DFT results

Formula  Space group  System  Method  Volume [Å³/atom]
Cu4LiAl  C2/m  +1% uniaxial strain along [001]  hybrid DFT (HSE06)  12.6